At the r2SCAN meta-GGA level, SrGeCl6 (Fm-3m, #225) shows an enthalpy of formation of -1.48 eV/atom. At the GGA-PBEsol level, Y5S6 (yttrium sulfide) (C2/m, #12) shows an enthalpy of formation of -2.20 eV/atom. At the BEEF-vdW level, Pb2Zn5SeTe6 (R3m, #160) (remark: doubtful: it includes the strain energy of another functional's geometry) shows an enthalpy of formation of -0.20 eV/atom. At the DFT-LDA level, HfSi2C3 (P3m1) (remark: doubtful: it includes the strain energy of another functional's geometry) shows an enthalpy of formation of 0.46 eV/atom.